DFT results

We ran vdW-DF2 on an As atom occupying a Si lattice site (4-fold site) in monoclinic CaNiSi₂ [No. 15] (1 of 16 replaced) (remark: doubtful: it includes the strain energy of another functional's geometry) and found that its substitutional energy is 0.14 eV.
When a Mo atom occupying a Cr lattice site in hexagonal chromium disilicide (1 of 9 replaced) is calculated with PET-OMat-S (machine-learned potential), the substitutional energy is -0.13 eV.
We ran SevenNet-l3i5+D3(BJ) (machine-learned potential) on a Be atom occupying a Te lattice site (6-fold site) in β-arsenic telluride (1 of 21 replaced) and found that its substitutional energy is 1.24 eV.
When a Ca atom occupying a Mg lattice site in orthorhombic MgO₆Pt₃ [No. 65] (1 of 6 replaced) is calculated with DFT-PBEsol, the substitutional energy is -0.94 eV.
When a N atom occupying an O lattice site in double perovskite barium ytterbium niobate (1 of 18 replaced) is calculated with SevenNet-l3i5 (machine-learned potential), the substitutional energy is 4.50 eV.
We ran optB88-vdW on a Ca atom occupying a K lattice site (site 3 of 3) in monoclinic K₃NaSn₂Zn₂ [No. 6] (1 of 12 replaced) (remark: doubtful: it includes the strain energy of another functional's geometry) and found that its substitutional energy is -0.05 eV.
We ran hybrid DFT (HSE06) on Au substituting for Co in Ru6CoCuAl8 [P4/mmm] (1 in 4) and found that its substitutional energy is -0.68 eV.
When a Ni atom occupying a Pd lattice site (14-fold site) in trigonal In₃Mg₂Pd₄ [No. 164] (1 of 16 replaced) is calculated with PET-OMat-S (machine-learned potential), the substitutional energy is 0.83 eV.
We ran DFT-PBEsol on Fe substituting for Al in TiNi2Al [Fm-3m] (1 in 8) and found that its substitutional energy is 2.01 eV.
When a Sn atom occupying an Al lattice site (next to 3 Ag and 9 Al) in rhombohedral AgAl [No. 166] (1 of 16 replaced) is calculated with SevenNet-0 (machine-learned potential), the substitutional energy is 0.51 eV.
We ran DFT (r2SCAN) on Y substituting for W in WAs2 [C2/m] (1 in 12) and found that its substitutional energy is -1.64 eV.
When S substituting for Se (site 4 of 4) in W3ReSe8 [Imm2] (1 in 16) is calculated with hybrid DFT (HSE06) (remark: doubtful: it includes the strain energy of another functional's geometry), the substitutional energy is -0.52 eV.
We ran DFT (r2SCAN) on a S atom occupying a P lattice site in tetragonal P₂Rh₂Sr [No. 139] (1 of 10 replaced) and found that its substitutional energy is 0.04 eV.
When a Ga atom occupying a Cd lattice site (3-fold site) in triclinic Cd₃Sb₃Tl₂ [No. 2] (1 of 12 replaced) is calculated with DFT-PBEsol, the substitutional energy is 0.32 eV.
When a Si atom occupying a Tl lattice site (site 2 of 2) in rhombohedral CoGeO₆Tl₂ [No. 146] (1 of 8 replaced) is calculated with hybrid DFT (HSE06) (remark: doubtful: it includes the strain energy of another functional's geometry), the substitutional energy is -4.26 eV.
When a Bi atom occupying a Ge lattice site (site 3 of 3) in orthorhombic Cu₃Ge₄PtSr₂ [No. 21] (1 of 12 replaced) is calculated with MACE-MPA-0 (machine-learned potential), the substitutional energy is 0.37 eV.